Calculated properties

With r2SCAN+U, we obtain for Li4Fe3CrO8 in C222 a bulk modulus of 143 GPa.

Calculations on AuO2 in Pnma with r2SCAN+rVV10 yield a crystal density of 10.47 g/cm³, an energy relative to competing phases of 301 meV atom⁻¹, an atomisation energy per atom of 3.03 eV/atom and a D(E_F) of 0.43 per eV per atom.

Calculations on ThNiGe2 in Cmcm with r²SCAN yield a theoretical VBM–CBM gap of 0.0 eV.

With r²SCAN, we obtain for CsLa18O27 in C2/m a Wulff-shape surface energy Σγ_hkl A_hkl/ΣA_hkl of 0.22 J/m^2, a Wulff area fraction of the main facet family of 81 %, a flatness of the Wulff construction of 7.86, an equilibrium crystal shape (ECS) elongation of 1.03 and a Wulff shape sphericity Ψ of 0.48.

With SCAN, we obtain for Sr4Bi2O in I4/mmm a net magnetization of 0.0 Bohr magnetons per atom.

Calculations on NiIrGe2 in P21/c with r2SCAN+rVV10 yield a ΔE_f of -0.4 eV/atom.

With r²SCAN, we obtain for the (0001) surface of corundum-type Ti2O3 in R-3c a surface energy σ of 1.8 J/m^2.

Calculations on B15C24N13 in P-6 with r²SCAN yield a net magnetization of 0.0 Bohr magnetons per atom.